Simulation summary

- amorphous oxide with a metal composition of In:Ga:Zn = 2:1:1, Zn atom (neighbours O at 1.92, 1.93 and 2.19 Å; H at 1.63 and 1.68 Å; nearest metal Zn at 2.80 Å; 1.63 Å from the defect) at an O vacancy holding two H (charge +1; as two H on metals; the missing O was bonded to 1 In, 1 Ga and 1 Zn; nearest metals Zn at 1.7 Å, Ga at 2.0 Å, In at 2.3 Å, Ga at 2.8 Å and Zn at 3.6 Å): r²SCAN (remark: a learned potential made the glass; the structure isn't a minimum in HSE06; the isotropic part lacks core polarization; this form is never the stable one in HSE06) isotropic ⁶⁷Zn hyperfine coupling -38.5 MHz, principal ⁶⁷Zn hyperfine value (smallest in size) -22.1 MHz, principal ⁶⁷Zn hyperfine value (middle in size) -36.0 MHz, principal ⁶⁷Zn hyperfine value (largest in size) -57.5 MHz
- amorphous Ga-Zn oxide (Ga:Zn = 1:2), Zn atom (neighbours O at 1.94, 1.96, 1.98, 2.11 and 2.44 Å; nearest metal Zn at 2.69 Å; 4.85 Å from the defect) at an O vacancy (charge +1; the missing O was bonded to 1 Ga and 2 Zn; nearest metals Zn at 1.4 Å, Ga at 1.8 Å, Zn at 3.0 Å, Zn at 3.3 Å and Ga at 3.4 Å): r²SCAN (remark: not checked against measurements; a learned potential made the glass; the isotropic part lacks core polarization; this form is never the stable one in HSE06) isotropic ⁶⁷Zn hyperfine coupling 13.6 MHz, principal ⁶⁷Zn hyperfine value (smallest in size) 12.5 MHz, principal ⁶⁷Zn hyperfine value (middle in size) 12.9 MHz, principal ⁶⁷Zn hyperfine value (largest in size) 15.3 MHz
- amorphous Ga-Zn oxide (Ga:Zn = 1:1), Zn atom (neighbours O at 1.93, 1.98 and 2.10 Å; nearest metal Ga at 2.84 Å; 1.86 Å from the defect) at an O vacancy (charge +1; the missing O was bonded to 2 Ga and 2 Zn; nearest metals Zn at 1.9 Å, Ga at 2.0 Å, Ga at 2.5 Å, Zn at 2.6 Å and Zn at 3.1 Å): r²SCAN (remark: not checked against measurements; a learned potential made the glass; the isotropic part lacks core polarization; this form is never the stable one in HSE06) isotropic ⁶⁷Zn hyperfine coupling 247 MHz, principal ⁶⁷Zn hyperfine value (smallest in size) 236 MHz, principal ⁶⁷Zn hyperfine value (middle in size) 238 MHz, principal ⁶⁷Zn hyperfine value (largest in size) 266 MHz
- a-InGaZnO4 at a low density of 5.24 g/cm³, Zn atom (neighbours O at 1.97, 1.99, 2.02 and 2.09 Å; nearest metal Ga at 2.92 Å; 3.9 Å from the defect) at an O vacancy (charge +1; the missing O was bonded to 1 In, 1 Ga and 1 Zn; nearest metals Ga at 1.6 Å, Zn at 2.4 Å, In at 3.3 Å, Zn at 3.3 Å and Zn at 3.4 Å): LAK on r²SCAN geometries (remark: not checked against measurements; a learned potential made the glass; the isotropic part lacks core polarization; this form is never the stable one in HSE06) isotropic ⁶⁷Zn hyperfine coupling 13.3 MHz, principal ⁶⁷Zn hyperfine value (smallest in size) 12.6 MHz, principal ⁶⁷Zn hyperfine value (middle in size) 13.3 MHz, principal ⁶⁷Zn hyperfine value (largest in size) 13.8 MHz
- amorphous In-Zn mixed oxide with a molar In-to-Zn ratio of 1:2, Zn atom (neighbours O at 2.00, 2.01, 2.08, 2.21 and 2.35 Å; H at 1.81 Å; nearest metal Zn at 3.01 Å; 1.81 Å from the defect) at interstitial H (charge 0; as H on metal; nearest metals Zn at 1.8 Å, Zn at 1.8 Å, Zn at 1.9 Å, Zn at 2.8 Å and In at 3.2 Å): r²SCAN (remark: a learned potential made the glass; the isotropic part lacks core polarization; this form is never the stable one in HSE06) isotropic ⁶⁷Zn hyperfine coupling -18.4 MHz, principal ⁶⁷Zn hyperfine value (smallest in size) -6.4 MHz, principal ⁶⁷Zn hyperfine value (middle in size) -19.0 MHz, principal ⁶⁷Zn hyperfine value (largest in size) -29.8 MHz
- amorphous In-Zn mixed oxide with a molar In-to-Zn ratio of 1:1, Zn atom (neighbours O at 1.93, 1.95 and 2.06 Å; H at 1.71 Å; nearest metal Zn at 2.82 Å; 1.71 Å from the defect) at an O vacancy holding two H (charge +1; as two H on metals; the missing O was bonded to 2 In and 1 Zn; nearest metals Zn at 1.8 Å, In at 2.1 Å, In at 2.2 Å, In at 3.2 Å and In at 3.4 Å): HSE06 on r²SCAN geometries (remark: a learned potential made the glass; the structure isn't a minimum in HSE06; the isotropic part lacks core polarization; this form is never the stable one in HSE06) isotropic ⁶⁷Zn hyperfine coupling -6.9 MHz, principal ⁶⁷Zn hyperfine value (smallest in size) 11.6 MHz, principal ⁶⁷Zn hyperfine value (middle in size) -12.5 MHz, principal ⁶⁷Zn hyperfine value (largest in size) -19.9 MHz
- amorphous oxide with a metal composition of In:Ga:Zn = 1:1:4, Zn atom (neighbours O at 1.94, 1.95 and 1.95 Å; nearest metal Zn at 2.74 Å; 2.08 Å from the defect) at an O vacancy (charge +1; the missing O was bonded to 4 Zn; nearest metals Zn at 2.0 Å, Zn at 2.1 Å, Zn at 2.2 Å, Zn at 3.2 Å and Zn at 3.3 Å): LAK on r²SCAN geometries (remark: not checked against measurements; a learned potential made the glass; the isotropic part lacks core polarization; this form is never the stable one in HSE06) isotropic ⁶⁷Zn hyperfine coupling 162 MHz, principal ⁶⁷Zn hyperfine value (smallest in size) 151 MHz, principal ⁶⁷Zn hyperfine value (middle in size) 154 MHz, principal ⁶⁷Zn hyperfine value (largest in size) 181 MHz
- amorphous oxide with a metal composition of In:Ga:Zn = 2:3:1, Zn atom (neighbours O at 1.93, 2.02, 2.04, 2.05 and 2.28 Å; nearest metal Ga at 2.67 Å; 5.21 Å from the defect) at an O vacancy holding one H (charge 0; as H on metal; the missing O was bonded to 1 In, 1 Ga and 1 Zn; nearest metals In at 1.9 Å, Zn at 2.1 Å, Ga at 2.3 Å, In at 3.3 Å and In at 3.4 Å): LAK on r²SCAN geometries (remark: not checked against measurements; a learned potential made the glass; it may ionize in a larger cell; the isotropic part lacks core polarization; this form is never the stable one in HSE06) isotropic ⁶⁷Zn hyperfine coupling 13.8 MHz, principal ⁶⁷Zn hyperfine value (smallest in size) 13.0 MHz, principal ⁶⁷Zn hyperfine value (middle in size) 13.2 MHz, principal ⁶⁷Zn hyperfine value (largest in size) 15.1 MHz
- amorphous oxide with a metal composition of In:Ga:Zn = 1:3:2, Zn atom (neighbours O at 1.87, 1.91 and 2.07 Å; nearest metal In at 2.93 Å; 2.19 Å from the defect) at an O vacancy (charge +1; the missing O was bonded to 2 In, 1 Ga and 1 Zn; nearest metals In at 2.1 Å, Zn at 2.2 Å, In at 2.4 Å, Ga at 3.0 Å and Zn at 3.1 Å): r²SCAN (remark: not checked against measurements; a learned potential made the glass; the isotropic part lacks core polarization; this form is never the stable one in HSE06) isotropic ⁶⁷Zn hyperfine coupling 178 MHz, principal ⁶⁷Zn hyperfine value (smallest in size) 170 MHz, principal ⁶⁷Zn hyperfine value (middle in size) 172 MHz, principal ⁶⁷Zn hyperfine value (largest in size) 193 MHz
- amorphous oxide with a metal composition of In:Ga:Zn = 2:1:2, Zn atom (neighbours O at 1.90, 2.03 and 2.06 Å; nearest metal Zn at 2.61 Å; 2.2 Å from the defect) at an O vacancy (charge +1; the missing O was bonded to 1 In, 1 Ga and 1 Zn; nearest metals In at 2.1 Å, Zn at 2.2 Å, Ga at 2.5 Å, Zn at 3.4 Å and Zn at 3.5 Å): r²SCAN (remark: not checked against measurements; a learned potential made the glass; it may ionize in a larger cell; the isotropic part lacks core polarization; this form is never the stable one in HSE06) isotropic ⁶⁷Zn hyperfine coupling 148 MHz, principal ⁶⁷Zn hyperfine value (smallest in size) 141 MHz, principal ⁶⁷Zn hyperfine value (middle in size) 142 MHz, principal ⁶⁷Zn hyperfine value (largest in size) 162 MHz
- amorphous Ga-Zn mixed oxide with a molar Ga-to-Zn ratio of 1:5, Zn atom (neighbours O at 1.92, 1.96 and 1.98 Å; nearest metal Zn at 2.64 Å; 2.08 Å from the defect) at an O vacancy (charge +1; the missing O was bonded to 4 Zn; nearest metals Zn at 1.7 Å, Zn at 1.9 Å, Zn at 2.1 Å, Zn at 2.5 Å and Zn at 3.4 Å): r²SCAN (remark: not checked against measurements; a learned potential made the glass; the isotropic part lacks core polarization; this form is never the stable one in HSE06) isotropic ⁶⁷Zn hyperfine coupling 119 MHz, principal ⁶⁷Zn hyperfine value (smallest in size) 109 MHz, principal ⁶⁷Zn hyperfine value (middle in size) 113 MHz, principal ⁶⁷Zn hyperfine value (largest in size) 136 MHz
- amorphous Ga-Zn mixed oxide with a molar Ga-to-Zn ratio of 2:1, Zn atom (neighbours O at 1.88, 1.90, 2.03 and 2.07 Å; nearest metal Zn at 2.86 Å; 2.54 Å from the defect) at an O vacancy (charge +1; the missing O was bonded to 2 Ga and 2 Zn; nearest metals Ga at 1.8 Å, Zn at 2.1 Å, Ga at 2.4 Å, Zn at 2.5 Å and Ga at 3.4 Å): r²SCAN (remark: not checked against measurements; a learned potential made the glass; the isotropic part lacks core polarization; this form is never the stable one in HSE06) isotropic ⁶⁷Zn hyperfine coupling -9.4 MHz, principal ⁶⁷Zn hyperfine value (smallest in size) -8.6 MHz, principal ⁶⁷Zn hyperfine value (middle in size) -9.0 MHz, principal ⁶⁷Zn hyperfine value (largest in size) -10.7 MHz
- amorphous oxide with a metal composition of In:Ga:Zn = 1:2:1, Zn atom (neighbours O at 1.94, 2.01, 2.05 and 2.19 Å; H at 1.78 Å; nearest metal Ga at 2.90 Å; 1.78 Å from the defect) at interstitial H (charge 0; as H on metal; nearest metals Zn at 1.8 Å, Ga at 2.2 Å, In at 3.2 Å, In at 3.3 Å and Ga at 3.3 Å): HSE06 on r²SCAN geometries (remark: a learned potential made the glass; the structure isn't a minimum in HSE06; the isotropic part lacks core polarization; this form is never the stable one in HSE06) isotropic ⁶⁷Zn hyperfine coupling -46.3 MHz, principal ⁶⁷Zn hyperfine value (smallest in size) -32.4 MHz, principal ⁶⁷Zn hyperfine value (middle in size) -48.3 MHz, principal ⁶⁷Zn hyperfine value (largest in size) -58.3 MHz
- amorphous oxide with a metal composition of In:Ga:Zn = 2:1:3, Zn atom (neighbours O at 1.89, 1.95 and 1.99 Å; nearest metal In at 2.80 Å; 1.53 Å from the defect) at an O vacancy (charge +1; the missing O was bonded to 1 In and 2 Zn; nearest metals Zn at 1.5 Å, In at 2.0 Å, Zn at 2.6 Å, Zn at 3.3 Å and Zn at 3.4 Å): LAK on r²SCAN geometries (remark: not checked against measurements; a learned potential made the glass; it may ionize in a larger cell; the isotropic part lacks core polarization; this form is never the stable one in HSE06) isotropic ⁶⁷Zn hyperfine coupling 63.9 MHz, principal ⁶⁷Zn hyperfine value (smallest in size) 54.8 MHz, principal ⁶⁷Zn hyperfine value (middle in size) 59.6 MHz, principal ⁶⁷Zn hyperfine value (largest in size) 77.2 MHz
- amorphous oxide with a metal composition of In:Ga:Zn = 1:1:2, Zn atom (neighbours O at 1.84, 1.92 and 1.95 Å; nearest metal In at 2.89 Å; 2.16 Å from the defect) at an O vacancy (charge +1; the missing O was bonded to 1 In, 1 Ga and 2 Zn; nearest metals Ga at 1.7 Å, Zn at 2.2 Å, In at 2.4 Å, Zn at 2.9 Å and Ga at 3.2 Å): LAK on r²SCAN geometries (remark: not checked against measurements; a learned potential made the glass; the isotropic part lacks core polarization; this form is never the stable one in HSE06) isotropic ⁶⁷Zn hyperfine coupling 17.1 MHz, principal ⁶⁷Zn hyperfine value (smallest in size) 10.7 MHz, principal ⁶⁷Zn hyperfine value (middle in size) 12.8 MHz, principal ⁶⁷Zn hyperfine value (largest in size) 27.9 MHz
- amorphous oxide with a metal composition of In:Ga:Zn = 1:3:6, Zn atom (neighbours O at 1.91, 1.93 and 1.98 Å; nearest metal Zn at 2.87 Å; 3.93 Å from the defect) at an O vacancy holding one H (charge 0; as H on metal; the missing O was bonded to 1 Ga and 3 Zn; nearest metals Zn at 1.8 Å, Ga at 1.9 Å, Zn at 2.2 Å, Zn at 2.7 Å and Zn at 3.5 Å): HSE06 on r²SCAN geometries (remark: not checked against measurements; a learned potential made the glass; it may ionize in a larger cell; the isotropic part lacks core polarization; this form is never the stable one in HSE06) isotropic ⁶⁷Zn hyperfine coupling 71.9 MHz, principal ⁶⁷Zn hyperfine value (smallest in size) 66.7 MHz, principal ⁶⁷Zn hyperfine value (middle in size) 68.8 MHz, principal ⁶⁷Zn hyperfine value (largest in size) 80.2 MHz